- rhombohedral KSbO₃ (space group R3̄), (0001)-oriented surface: r²SCAN surface energy per unit area 0.27 J m-2